Calculated properties

Q: What does rev-vdW-DF2 give for solid Ti2(C3H9NSi)2(C5H4Me)2Cl2 (C3H9NSi has SMILES C[Si](C)(C)[N-2]) (crystalline molecular solid, P-421c symmetry, primitive-cell Z = 4)?
A: The min. intermol. Cl-H dist. is 2.84 Å.